First-principles data

Q: What does r²SCAN give for Mo4Sn3PbO16 [R3]?
A: The directional harmonic mean hole mass ⟨1/mh*⟩⁻¹ is 2.613 m_e, the highest phonon frequency at q = 0 for the cell used in the calculation is 934.6 1/cm and the mixing energy relative to MoSnO4 and MoPbO4 in the P213 structure is -0.655 meV/atom.

Task: estimate the r²SCAN result for hexagonal CdO2Zn [P-6m2].
Answer: theoretical density 6.439 g/cm^3, ⟨dNN⟩ 2.128 angstrom, mean Cd–neighbor distance (5 nearest neighbors) 2.196 angstrom and mean Zn–neighbor distance (5 nearest neighbors) 2.196 angstrom